Within optB88-vdW//rev-vdW-DF2, detachment of acac from BH in BHOC(CH3)(CHC(CH3)(O))* on Mo(110), with both fragments remaining adsorbed (acac: acetylacetonate) (remark: not checked against measurements) is found to have a reaction energy (each species adsorbed separately) of -0.21 eV. zb-Al0.83Sc0.17N:Ga with Ga on 8.33% of cation sites (fully relaxed, single Al36Sc8Ga4N48 SQS) was studied in r²SCAN+rVV10 (remark: not checked against measurements), where its energy relative to the wurtzite phase equals 69.2 meV per formula unit.